Computed values

chalcopyrite AgGaS2 in I-42d, neutral Ag vacancy
functional: r²SCAN+rVV10
total magnetic moment change ΔM upon vacancy formation: 0.00 Bohr magnetons

La2Au12Ga7 in P-3, neutral Ga vacancy
functional: DFT-r2SCAN
total magnetic moment change ΔM upon vacancy formation: 0.00 Bohr magnetons